At the PBE0-D3(BJ)//ωB97X-D3(BJ) level, the gas-phase dissociative electron attachment e⁻ + SnMe2(NH2)2 → SnMe(NH2)2⁻ + CH3 (remark: not checked against measurements) shows a thermodynamic energy threshold E<sub>thr</sub> at 0 K of 1.04 eV.

At the CCSD(T)//ωB97X-D3(BJ) level, H⁻ production by DEA to gas-phase NH<sub>3</sub> with NH<sub>2</sub> as the neutral fragment (remark: not checked against measurements) shows a thermodynamic energy threshold E<sub>thr</sub> at 0 K of 3.81 eV.

At the B2GP-PLYP-D3(BJ)//ωB97X-D3(BJ) level, the gas-phase DEA pathway of Si(NCO)<sub>2</sub> with Si(NCO)⁻ as the ionic fragment and NCO as the neutral fragment (remark: not checked against measurements) shows a thermodynamic energy threshold E<sub>thr</sub> at 0 K of 3.61 eV.

At the PBE0-D3(BJ)//ωB97X-D3(BJ) level, gas-phase CO⁺ formation via e⁻ + Cr(CO)<sub>6</sub> → Cr(CO)<sub>5</sub> + CO⁺ + 2e⁻ shows a thermodynamic energy threshold E<sub>thr</sub> at 0 K of 15.85 eV.

According to B2GP-PLYP-D3(BJ)//ωB97X-D3(BJ), the gas-phase dissociative electron attachment e⁻ + NMe2 → MeN=CH2 + H⁻ (parent molecule: dimethylaminyl radical) (remark: not checked against measurements) has a thermodynamic energy threshold E<sub>thr</sub> at 0 K of 0.89 eV.

According to CCSD(T)//ωB97X-D3(BJ), the gas-phase ion-pair formation e⁻ + MnCl → Mn⁺ + Cl⁻ + e⁻ (remark: not checked against measurements) has a thermodynamic energy threshold E<sub>thr</sub> at 0 K of 7.34 eV.

At the r2SCAN-D4//ωB97X-D3(BJ) level, the gas-phase dissociative electron attachment e⁻ + ZrCl2(OEt) → ZrCl(OEt)⁻ + Cl (remark: not checked against measurements) shows a thermodynamic energy threshold E<sub>thr</sub> at 0 K of 4.53 eV.

According to r2SCAN-D4//ωB97X-D3(BJ), the reaction TiCl<sub>3</sub>Br(g) + e⁻ → TiCl<sub>2</sub>Br⁺(g) + Cl(g) + 2e⁻ (remark: not checked against measurements) has a thermodynamic energy threshold E<sub>thr</sub> at 0 K of 12.72 eV.